DFT results

1. orthorhombic MoGe2(001)/rhombohedral PdCoO2(01-12): r2SCAN+rVV10 work of separation 2.89 J m-2, d_min (film–substrate) 1.98 angstrom, contact potential difference -0.71 eV
2. Pm-3m LaB6(111) on I-42d SiO2(101): r2SCAN+rVV10 (remark: this method failed a lab check: work of separation) work of separation 0.59 J m-2
3. P63/m Si3N4(10-10) on Fm-3m SnTe(111): r2SCAN+rVV10 work of separation 1.30 J m-2, d_min (film–substrate) 2.12 angstrom, interfacial dipole shift 1.28 eV
4. cubic HfN(100)/rhombohedral SrCN2(01-12): r2SCAN+rVV10 (remark: this method failed a lab check: work of separation) work of separation 0.81 J m-2
5. cubic LaRu2(110)/rhombohedral Ga2O3(01-12): r2SCAN+rVV10 (remark: this method failed a lab check: work of separation) work of separation 2.26 J m-2
6. P-3m1 La2O3(0001) on Fm-3m HfO2(111): r2SCAN+rVV10 work of separation 1.41 J m-2, d_min (film–substrate) 1.95 angstrom, interfacial dipole shift -1.11 eV
7. orthorhombic YGe(010)/tetragonal AlGaAs2(100) [zincblende (110)]: r2SCAN+rVV10 (remark: this method failed a lab check: work of separation) work of separation 1.36 J m-2
8. monoclinic Ta2O5(100)/cubic AlAs(110): r2SCAN+rVV10 work of separation 0.94 J m-2, d_min (film–substrate) 1.73 angstrom, interfacial dipole shift -0.55 eV